Simulation summary

[GAM] γ-Nb4N3 (I4/mmm): density of states within about 0.2 eV of the Fermi level = 0.421 states/eV per atom
[r2SCAN meta-GGA] As3 B4 Ga1 P1 Sb1 (P1), -2.4% uniaxial strain along [100], other dimensions held (remark: without LO-TO splitting): highest zone-center phonon = 714 cm-1
[HSE06 hybrid DFT] Cr2 Ni1 Pd1 Pt4 (I4/mmm): density of states within about 0.4 eV of the Fermi level = 0.534 states/eV per atom, spin polarisation near the Fermi level = 19.53 %, largest spin moment on one atom = 3.471 μB, energy of mixing from CrPt2Ni and CrPt2Pd in the P4/mmm structure = -10.06 meV/atom
[vdW-DF-cx] Ga1 Ni2 Ti3 (P4/mmm): density of states within about 0.2 eV of the Fermi level = 1.093 states/eV per atom
[DFT-LDA] Hg1 Mg2 Te4 Zn1 (R3m): formation energy = -0.53 eV/atom
[HSE06 hybrid DFT] Al1 N4 Sc2 Y1 (R3m): calculated smallest direct gap = 2.443 eV
[HSE06 hybrid DFT] epsilon-bismuth oxide: calculated band gap = 3.20 eV [observed: Bi2O3 (P21/c): band gap 2.9 eV]
[rVV10+SOC] Pt1 S6 V1 Zr1 (P3m1): density of states within about 0.2 eV of the Fermi level = 0.322 states/eV per atom, largest spin moment on one atom = 1.220 μB, largest orbital moment on one atom, in size = 0.022 μB
[DFT (PBEsol)] Ba2GaAl7 (P-4m2): resistivity at 300 K = 26.2 μΩ cm
[r2SCAN+rVV10] Ag2 Bi2 Na3 Rb1 (Pm): calculated smallest direct gap = 0.832 eV
[HSE06 hybrid DFT] P3 Rb1 Zn4 (R-3m), on the lattice of KZn4P3: calculated band gap = 0.96 eV
[SCAN] Pd2 Sc1 Y1 (Fm-3m): calculated band gap = 0.00 eV
[rigid-ion Morse (force field)] Ba1 Ca1 O6 Sn2 (Imm2): lowest optical phonon at the zone centre (negative if imaginary) = -54.18 cm⁻¹
[GAM] Pd3FeAg2 (P4/mmm): density of states within about 0.4 eV of the Fermi level = 0.674 states/eV per atom, spin polarisation near the Fermi level = -51.96 %, largest spin moment on one atom = 3.360 μB
[HSE06 hybrid DFT] Be3 Mg3 S5 Te1 (P3m1): electron effective mass = 0.60 m_e
[DFT (PBEsol)] Sr3BAsO3 (P63/mmc) (remark: without LO-TO splitting): highest zone-center phonon = 1237 cm-1
[r2SCAN+D3(BJ)] As1 Au1 K1 Rb1 (Amm2): energy relative to the P21/m structure = 5.09 meV/atom
[r2SCAN meta-GGA] Pt1 Zn2 (I4/mmm): formation energy = -0.36 eV/atom
[HISS+SOC] Ti2In (Cmcm): calculated band gap = 0.00 eV
[r2SCAN+rVV10] Al3 Ga5 N8 (R3m) (remark: doubtful: it includes the strain energy of another functional's geometry): formation energy = -1.06 eV/atom
[r2SCAN+rVV10] La1 O6 Sr1 Ti2 (I-42m): formation energy = -3.60 eV/atom
[DFT-LDA] Na2 P1 Se4 Tl1 (I-42m), at 2 GPa: mean electronic relative permittivity = 7.401, long-wavelength refractive index (mean over directions) = 2.720, birefringence (extraordinary less ordinary index) = 0.255
[DFT (PBEsol)] Ga2 In1 (R-3m): volume = 22.5 Å³/atom
[HSE06 hybrid DFT] Cu1 Ga1 I4 (I-4), at 2 GPa (remark: without LO-TO splitting): highest zone-center phonon = 224 cm-1
[r2SCAN+rVV10] La2 Ni1 Sn3 (Pmm2): volume = 26.7 Å³/atom
[DFT-LDA] Ga2 Y1 Zn2 (I4/mmm), at 4.5 GPa: calculated band gap = 0.00 eV
[r2SCAN+D3(BJ)] Ga4 S2 Se1 Te1 (Cm), -1% biaxial strain in the (100) plane: lattice constant a = 16.53 Å, lattice constant b = 3.730 Å, lattice constant c = 6.413 Å, density = 4.641 g/cm³, mean distance to the nearest neighbour = 2.384 Å, shortest distance from Te to its first shell of neighbours = 2.596 Å
[HSE06 hybrid DFT] CaZnHgF6 (Imm2): calculated band gap = 4.61 eV
[SevenNet-0 (machine-learned potential)] Be4SO3 (Amm2), +2% biaxial strain in the (001) plane: energy relative to the unstrained cell = 7.417 meV/atom, mean in-plane stress, positive in tension = 6.479 GPa
[vdW-DF-cx] Rh3 Sb1 Zn2 (P-3m1) (remark: doubtful: it includes the strain energy of another functional's geometry): formation energy = -0.42 eV/atom
[PET-MAD-S 1.6 (machine-learned potential)] Cd2 Mg2 Te5 Zn1 (Imm2): volume = 33.2 Å³/atom
[r2SCAN meta-GGA] Mg1 Ni1 (P4/mmm): volume = 13.7 Å³/atom